At the PBEsol on r²SCAN geometries level, Zr migration by the vacancy mechanism in TaB2 (P6/mmm) (on Ta's site, paired with a vacancy of Ta) (remark: not checked against measurements) shows an E$_b$(solute–vacancy), with E$_b$ > 0 for attraction of 0.00 eV.
According to r²SCAN-D4/SMD//B3LYP-D4, the reaction HF + SiH$_2$(NH$_2$)(SiH$_3$) → SiH$_2$F(NH$_2$) + SiH$_4$ in aqueous solution (purely implicit solvation in pure water, undissociated molecules at 1 M) (remark: checked against only a few measurements; the continuum hydrates HF too weakly) has a change in Gibbs energy on reaction at 25 °C of -148.7 kJ/mol.
At the r²SCAN molecular dynamics level, the recoil ejection of Cl from the surface of rearranged form of bare monoclinic HfO2(001), then modified (added HCl: 0.9 per nm²) (outward normal impulse on the chlorine atom, bound to the surface via 2 hafnium neighbors and recessed 0.86 Å from the highest atom, recoil energy 6.909 eV, one trajectory in a 1.06 nm² cell at 0 K) (remark: the fragment may still share charge with the slab where its flight was stopped) shows an attractive force drawing Cl back to the surface after 77.71 fs of 0.91 eV/Å and an attractive force drawing Cl back to the surface after 94.21 fs of 0.55 eV/Å.
According to optB88-vdW//rev-vdW-DF2, the reaction CO* → C* + O* on Ir(100) (remark: not checked against measurements) has a reaction energy with each species adsorbed separately of 0.81 eV.
At the r²SCAN+rVV10 level, the antiparallel AbC AccA stacking of a GaSe-prototype AlS layer on a PtS$_2$ layer (sites labeled bottom to top, uppercase for anions and lowercase for cations, strained to the same lattice parameter) (remark: not checked against measurements) shows a valence band edge vs. the vacuum level above the top surface (at 0.27 of the way along Γ→K) of -6.135 eV, a proportion of the valence-band-edge state localised in layer 1 from the bottom of 57 %, a proportion of the valence-band-edge state localised in layer 2 from the bottom of 43 %, a CBM with respect to the top-surface vacuum level (at 0.46 of the distance from Γ to M) of -4.422 eV, a CBM weight on layer 1 from the bottom of 98 % and a CBM weight on layer 2 from the bottom of 2 %.
At the RPBE//rev-vdW-DF2 level, the reaction of adsorbed Ta(CH$_3$O)$_4$(NH) with adsorbed H to form adsorbed Ta(CH$_3$O)$_3$(NH) and CH$_3$OH on the N-terminated (10-11) surface of ε-TaN (remark: this method puts whole depositions too far uphill) shows a reaction energy with each species adsorbed separately of 0.27 eV.
At the rev-vdW-DF2 with HSE06 band edges level, Bi at the Al position in In$_{3}$AlAs$_{4}$ (P$\bar{4}$3m) (ordered compound, μ$_{i}$ set to the pure elements) (remark: not checked against measurements) shows a formation energy with the Fermi level at midgap of 2.20 eV and a q minimizing the formation energy E$_f$(q) at E$_F$ = E$_g$/2 above the VBM of 1 e.
According to DFT (r2SCAN), the ($\mathrm{Al_{Sc}}$–$\mathrm{H_{i}}$) defect complex in cubic Sc$_2$O$_3$ (charge +1, C1 symmetry, local vibrational mode: the highest of 3, mainly a stretch of O-H) (remark: rough, as the stretch pulls hard on its neighbours) has a harmonic frequency ω of 3217 cm^-1, a harmonic wavenumber with deuterium substituted for the hydrogen atom of the defect of 2344 cm^-1 and a harmonic wavenumber after ¹⁶O → ¹⁸O isotopic substitution of one oxygen atom 0.99 Å from the defect's hydrogen of 3207 cm^-1.
At the binary-encounter-Bethe (BEB) theory on G0W0 levels//ωB97X-D3(BJ) level, gaseous ZnMe(OPh) (name: methyl(phenoxo)zinc) (remark: not checked against measurements) shows a k$_{iz}$ (Maxwellian, T$_e$ = 2 eV) of 8.4e-16 m³/s, a k$_{iz}$ (Maxwellian, T$_e$ = 3 eV) of 5.6e-15 m³/s, a k$_{iz}$ (Maxwellian, T$_e$ = 5 eV) of 3.2e-14 m³/s and a k$_{iz}$ (Maxwellian, T$_e$ = 10 eV) of 1.5e-13 m³/s.
At the G0W0@ωB97X-D3(BJ)//ωB97X-D3(BJ) level, gaseous Pt(PF3) (name: (trifluorophosphine)platinum) (remark: not checked against measurements) shows a negative of the energy of occupied level 1 relative to vacuum, counted from the highest, degenerate levels grouped of 8.9 eV, a negative of the energy of occupied level 2 relative to vacuum, counted from the highest, degenerate levels grouped of 9.0 eV, a negative of the energy of occupied level 3 relative to vacuum, counted from the highest, degenerate levels grouped of 10.4 eV, a negative of the energy of occupied level 4 relative to vacuum, counted from the highest, degenerate levels grouped of 14.5 eV, a negative of the energy of occupied level 5 relative to vacuum, counted from the highest, degenerate levels grouped of 15.7 eV and a negative of the energy of occupied level 6 relative to vacuum, counted from the highest, degenerate levels grouped of 16.2 eV.
According to DFT (r2SCAN), an additional W atom in organosilicate glass (SiCOH) containing one CH3 group for every three Si (total cell charge +1, mean over cells of the lowest-energy site) (remark: this method missed its lab check; the glass is a bond-switching model) has a distance from W to its nearest neighbor of 1.68 Å.
At the HSE06 on r²SCAN geometries level, an O atom (bonded to 2 Ga and 1 Zn; 3.39 Å from the defect) at interstitial H (charge -1; as a hydroxyl; nearest metals Zn at 2.5 Å, Zn at 2.6 Å, Zn at 3.0 Å, Ga at 3.0 Å and Zn at 3.2 Å) in amorphous Ga-Zn-O with Ga:Zn = 1:1 (remark: such values missed their lab check; a learned potential made the glass; metals trap two of the electrons) shows a NQCC C_Q for ¹⁷O of 5.09 MHz.
At the transition-state theory on r²SCAN+rVV10 level, the reaction Hf-O + H2S → Hf-SH + H-O of one molecule with one Hf-O bond in amorphous-phase HfSiO$_4$ (for one 1.97 Å Hf–O bond selected for low product energy, attacked Hf coordinated by 6 O, leaving O by 2 Hf, Hf–O–Hf angle 107°) (remark: not checked against measurements; a learned potential made the glass; other bonds change too; the search is unsure in glasses with a metal; includes the molecule's move from another atom, where it may react more easily; the attacked bond doesn't fully break; no tunnelling or back reaction) shows a log10(k/s⁻¹) at 400 °C, with the molecule already next to the bond of 6.6 and a log10(k/s⁻¹) at 900 °C, with the molecule already next to the bond of 9.4.
According to r²SCAN+rVV10, a zero-bias junction of FE Hf$_{0.5}$Zr$_{0.5}$O$_2$(001) (Pca2_1) with Ta-terminated TaN(111) on both sides (8 cation planes thick, ordered alloy, rock-salt TaN strained to fit the film, abrupt single-domain model, polarization counted from cubic fluorite, with 1/2 O added and 1/2 H added for each outermost cation at its top interface, polarized away from the top interface, at the interface that the polarization points away from) (remark: not checked against measurements; an electrode reconstructed) has a d(outermost film cations–first electrode plane) of 3.00 Å, a corrugation of the electrode plane nearest the film of 0.16 Å, a Bader charge summed over the near half of the electrode, per interface area of 10.23 e/nm², an average Bader charge per H atom in the film's outermost H layer of -0.56 e, an average Bader charge per O atom in the film's outermost O layer of -1.33 e and a max. height of film H above the film's terminating cation layer of 1.75 Å.
According to PBEsol on rescaled r²SCAN geometries, a free-standing 1.16 nm thick (0001) film of Al$_3$Ir (P6$_3$/mmc) (atomic layers: 9, termination: Al on both faces, as-cut spacing to next Al/Ir layer: 1.32 Å) (remark: not checked against measurements) has an energy ΔE above the bulk crystalline phase (T = 0 K) of 0.259 eV/atom and an excess energy per unit nominal surface area at 0 K of 1.58 J/m².
According to DFT (r2SCAN), Cl migration by the interstitial mechanism in TiB2 (P6/mmm) (at the highest saddle for diffusion within the (001) plane, Cl next to 4 B and 2 Ti) (remark: rough, from a coarse k-mesh) has a defect relaxation volume of 21.2 Å³.
According to DFT (r2SCAN), a Ga atom (bonded to 4 O; 2.82 Å from the defect) at interstitial H (charge +1; as a hydroxyl; nearest metals Zn at 2.4 Å, Zn at 2.4 Å, Zn at 2.5 Å, In at 2.8 Å and Ga at 2.8 Å) in amorphous In-Ga-Zn oxide (In:Ga:Zn = 1:3:6) (remark: such values missed their lab check; a learned potential made the glass; includes a lasting rearrangement of the glass) has a C_Q(⁷¹Ga) of -9.8 MHz and a η$_Q$ of 0.83.
At the hybrid DFT (HSE06) level, the point defect $\mathrm{Pd_{i}}$ in rutile GeO$_2$ (P4$_2$/mnm) (in the lowest-energy configuration along its migration path) (remark: not checked against measurements) shows a lowest principal value of the force dipole tensor at defect charge q = +2, Fermi level at the top of the valence band (positive when it dilates the crystal) of 16.1 eV, an intermediate principal value of the force dipole tensor (elastic dipole, positive for dilation of the crystal) in the +2 charge state, E$_F$ at the valence band top of 28.7 eV and a largest principal value of the elastic dipole tensor in charge state +2 with the Fermi level at the VBM (positive for lattice expansion) of 45.5 eV.
At the HSE06 band edges on the r²SCAN+rVV10 line-up level, a shorted thin-film capacitor of wurtzite-structured Ga$_{0.67}$Sc$_{0.33}$N(0001) with Si-terminated NiSi$_2$(111) as top and bottom electrodes (t = 8 cation planes, chain-ordered alloy with zigzag chains of the less abundant cation, fluorite NiSi$_2$ lattice-matched to the film by strain, abrupt single-domain model) (remark: this method missed its lab check) shows an n-type SBH (polarization away from the interface) of 2.14 eV, a Schottky barrier for electrons Φ$_{Bn}$ (P toward the contact) of 2.10 eV, a hole SBH at the interface on the tail side of the polarization vector of 2.18 eV and a hole barrier Φ$_h$ at the interface with positive bound polarization charge of 2.22 eV.
At the rev-vdW-DF2//r²SCAN+rVV10 level, the reaction Zr* + 4 F* + 2 Ga(NMe2)3(g) → Zr vacancy + ZrF2(NMe2)2(g) + 2 GaF(NMe2)2(g) at a top Zr atom (originally bonded to 6 F; already out on the surface, 6.4 Å from its lattice site) on fluorinated m-ZrO$_2$(-111) with 18.0 F/nm² (1.33 nm² cell of a rebuilt version of the surface) (remark: r2SCAN+rVV10 missed its lab check on which materials etch; the surface has many rebuilt forms, and lower ones may exist; the surface is metastable, as it has a lower form) shows a total reaction energy per atom removed of 2.85 eV.
According to r²SCAN-D4/SMD//B3LYP-D4, aqueous-phase scission of the germanium–silicon bond in GeH$_2$(OH)-SiH$_3$ (a molecular model for SiGe) by the NH$_2$O⁻ ion (associative attack at 1 molar etchant, with 3 more water molecules included explicitly) (remark: this method missed its lab check) has a Gibbs energy ΔG of the post-reactive complex relative to the reactants at infinite separation (25 °C) of -10.6 kJ/mol.
At the HSE06 on r²SCAN geometries level, an In atom (with a share of the trapped electrons; neighbours O at 2.19, 2.19, 2.20 and 2.23 Å; nearest metal In at 2.77 Å; 4.04 Å from the defect) at interstitial H (charge -1; as a hydroxyl; nearest metals Ga at 2.4 Å, In at 2.7 Å, In at 2.8 Å, Ga at 2.8 Å and In at 3.0 Å) in amorphous In-Ga-O with In:Ga = 2:1 (remark: such values missed their lab check, which had only other elements; a learned potential made the glass; it may ionize in a larger cell; metals trap two of the electrons, and in HSE06 such forms are almost never as stable as charge +1) shows a quadrupole coupling constant C_Q of ¹¹⁵In of 199 MHz and a η$_Q$ of 0.67.
At the HSE06 ΔSCF on r²SCAN geometries level, an In atom (with a share of the trapped electrons; neighbours O at 2.12, 2.18, 2.25 and 2.41 Å; nearest metal In at 2.84 Å; 1.97 Å from the defect) at an O vacancy with one H 2.5 Å away (charge -1; as H on metal; the missing O was bonded to 4 In; the metals nearest to the vacant site are In at 1.9 Å, In at 2.0 Å, In at 2.5 Å, In at 2.7 Å and Ga at 3.6 Å) in low-density amorphous InGaZnO$_4$ (5.53 g/cm³) (remark: not checked against measurements; a learned potential made the glass; metals trap two of the electrons, and in HSE06 such forms are almost never as stable as charge +1; includes a lasting rearrangement of the glass; without the cell's charged background, about 0.2 eV higher per unit of positive charge) shows an In 3d BE shift vs. mean In BE of the defect-free film of -0.34 eV.
At the DFT (r2SCAN) level, an O atom (bonded to 3 In; 2.54 Å from the defect) at interstitial H (charge -1; as H on metal; nearest metals In at 1.9 Å, In at 2.2 Å, In at 2.7 Å, In at 2.8 Å and Ga at 2.9 Å) in amorphous In-Ga-Zn-O (In:Ga:Zn = 3:2:1) (remark: such values missed their lab check; a learned potential made the glass; usually not the lowest form at this charge) shows a NQCC C_Q for ¹⁷O of 4.38 MHz and a η$_Q$ of 0.66.
According to HSE06-D3(BJ)//r²SCAN+rVV10, the reaction O-H* + WF6 → O-WF5* + HF (first ligand exchange) on a-Al$_2$O$_3$ with 7.2 OH/nm² (1.11 nm² supercell) (remark: not checked against measurements; one patch of a glass that a learned potential made; other bonds change too) has an E$_{ads}$ before reaction (negative = bound) of -1.34 eV, a reaction energy from separated reactants to separated products of -1.11 eV, an energy of reaction from isolated reactants to adsorbed products, before any product desorbs of -1.66 eV and a desorption energy E$_{des}$ (gaseous product) of 0.56 eV.
According to PBE0-D3(BJ)/SMD//B3LYP-D4, the aqueous SiH$_2$(GeH$_3$)-GeH$_3$ + HF reaction (Si–Ge cleavage, SiGe cluster model) (associative attack at 1 molar etchant, with 6 more water molecules included explicitly) (remark: this method missed its lab check) has a free energy of the pre-reaction complex with respect to the isolated reactants at 25 °C of 27.7 kJ/mol, a Gibbs free energy change at 25 °C from the separated reactants to transition state 1 (Si-F bond-forming step) of 72.1 kJ/mol, a Gibbs free energy at 25 °C of adduct intermediate Int1 referenced to the infinitely separated reactants of 68.6 kJ/mol, a G(INT2) − G(separated reactants) at 25 °C (bond broken, new group on the center) of 93.6 kJ/mol and a Gibbs energy ΔG of the post-reactive complex relative to the reactants at infinite separation (25 °C) of -5.2 kJ/mol.
At the DFT (r2SCAN) level, the 12 non-hydroxyl O atoms (those within 4 Å of the defect) at interstitial H (charge +1; as a hydroxyl; nearest metals Ga at 2.4 Å, Ga at 2.5 Å, Ga at 3.0 Å, Ga at 3.1 Å and Ga at 3.2 Å) in Ga$_2$O$_3$ with an amorphous structure (remark: not checked against measurements; a learned potential made the glass; without the cell's charged background, about 0.2 eV higher per unit of positive charge) shows a mean O 1s ΔBE (initial state, same atoms, defective minus defect-free) of 0.17 eV.
At the LC-ωPBE-D3(BJ)/SMD//B3LYP-D4 level, the aqueous cleavage of the Zr-O bond of Zr(OSiH3)2(OH)-OSiH3 (a cluster model of a silicate of Zr) by H3PO4 (3 further explicit waters, etchant at 1 mol/L, a path on which the metal first binds the new group) (remark: this method missed its lab check; the change with temperature is unreliable; the metal has fewer neighbors than in many solids, so may react far more easily than its film; the metal may hold too few waters; ωB97M-V's barriers on metals are below measured ones; forms with a further bridge, which can be much lower, were left out) shows a log10 of the per-bond transition state theory rate in s⁻¹ at 80 °C in 1 M etchant of 4.9 and a log10 of the per-bond transition state theory rate in s⁻¹ at 160 °C in 1 M etchant of 6.5.
According to harmonic transition-state theory on RPBE//rev-vdW-DF2, the reaction AlH3(N(CH3)3)* → AlH2(N(CH3)3)* + H* on Al/Cu-terminated θ-CuAl2(101) (remark: a bond is so stretched that an adsorbate may be little more than its pieces; the path may not begin at the reactant's pose; it probably has a faster way to split) has a log₁₀ of the forward rate constant k$_f$ (s⁻¹) at 200 °C of 11.1, a log₁₀ of the forward rate constant k$_f$ (s⁻¹) at 300 °C of 11.4 and a log₁₀ of the forward rate constant k$_f$ (s⁻¹) at 400 °C of 11.7.
At the DFT (r2SCAN) level, the ($\mathrm{N_{Se}}$–$\mathrm{O_{Se}}$) defect complex in 2H-WSe$_2$ (2H polytype, at the measured lattice, charge -1, C3v symmetry, local vibrational mode: the 5th highest of 5, mostly of atoms other than the defect's N and O, degenerate, in a phonon gap) shows a maximum kinetic energy distribution (KED) fraction among the 3 tungsten atoms 2.02 Å from the defect's nitrogen of 0.12, a mode KE fraction on one W at 2.02 Å from defect N (2nd highest of 3 values) of 0.12, a fraction of the mode's kinetic energy on a W atom 2.02 Å from the defect's N atom (3rd largest fraction among 3 such atoms) of 0.12 and a squared amplitude of the normalized mass-weighted eigenvector on a Se atom close to the defect of 0.06.
According to DFT (r2SCAN), an In atom (bonded to 5 O; 2.58 Å from the defect) at an O vacancy holding one H (charge -1; as H on metal; the missing O was bonded to 3 In and 1 Ga; nearest metals Ga at 1.6 Å, In at 1.8 Å, In at 2.3 Å, In at 2.7 Å and In at 3.4 Å) in amorphous In-Ga-Zn oxide (In:Ga:Zn = 3:1:1) (remark: such values missed their lab check, which had only other elements; a learned potential made the glass; metals trap two of the electrons, and in HSE06 such forms are almost never as stable as charge +1) has a quadrupole coupling constant C_Q of ¹¹⁵In of -109 MHz and a η$_Q$ of 0.08.
According to hybrid DFT (HSE06), the point defect $\mathrm{Ir_{Zr}}$ in monoclinic ZrO$_2$ (P2$_1$/c) (charge -2, spin 1/2, about C1 symmetry, nucleus: Zr with 7 O at 2.03 to 2.29 Å, 3.81 Å from the atom with the most spin) (remark: not checked against measurements; this charge is never the stable one) has an e²qQ/h (⁹¹Zr) of -26.6 MHz and a quadrupolar asymmetry parameter η$_Q$ of 0.57.